First-principles data

Q: What does PBEsol give for the SrCaGa2 (010) surface (Amm2, No. 38) (8.5 Å slab)?
A: The calculated VBM–CBM gap is 0.00 eV.

Task: estimate the r2SCAN result for HfZr4C5 (I4/mmm, No. 139).
Answer: average DOS within approximately ±0.4 eV of the Fermi level 0.125 states/eV per atom

Q: What does r2SCAN give for KNi2Sb2P2 (Immm, No. 71)?
A: The average DOS within approximately ±0.4 eV of the Fermi level is 0.416 states/eV per atom.

Q: What does r2SCAN give for a (110) slab of HfTiMoNi (roughly 9 Å in thickness, outermost Ni sites occupied by Co) (remark: doubtful)?
A: The net magnetic moment μ is 0.14 μB/atom.

Q: What does B1WC give for tantalum on the indium site (site 2 of 2) in gamma-InSe (1 in every 14 substituted)?
A: The calculated maximum gap around the Fermi energy is 0.703 eV, the calculated HOMO-LUMO gap is 0.703 eV, the total spin moment per cell is 1.996 μ_B and the maximum site-projected spin moment is 1.152 μ_B.
Measurements on undoped InSe (γ, R3m) find a band gap of 1.26 eV (single crystal, 300 K, direct).

Q: What does r2SCAN give for the orthorhombic CaTiO3 (001) surface (Pnma, No. 62) (8.0 Å slab)?
A: The γ_surf is 1.22 J/m2.

Task: estimate the HSE06 result for a (10-11) slab of Ta7Cr6 (roughly 8 Å in thickness, outermost Cr sites occupied by W).
Answer: calculated VBM–CBM gap 0.00 eV

Q: What does r2SCAN give for a neutral Ce vacancy in CeNi2Si2 (I4/mmm) (25-atom cell)?
A: The average DOS within approximately ±0.4 eV of the Fermi level is 1.440 states/eV per atom.